{"formula": "Sc6Ir3NiPd2", "sg": "Cmmm", "xc": "PET-OMat-S (machine-learned potential)", "enthalpy of formation [eV/atom]": -0.90}
{"formula": "ScIn2YN4", "sg": "R3m", "xc": "PBEsol", "Debye temperature ΘD from the average sound velocity [K]": 561.4}